DFT results

According to HSE06 hybrid DFT, KLiS in P63/mmc has a calculated smallest valence-to-conduction band separation at the same k-point of 3.84 eV.
According to r2SCAN meta-GGA, W2P3 in C2/m has a B0 of 151 GPa.